Simulation summary

r2SCAN predicts that Ba3SrTa2Se9 in P-3m1 has a theoretical density of 5.563 g cm⁻³, a mean nearest-neighbour distance of 2.726 Å, a unit-cell parameter a of 7.288 Å, a unit cell dimension c of 10.20 Å and a mean first-shell distance at the Se site of 2.586 Å.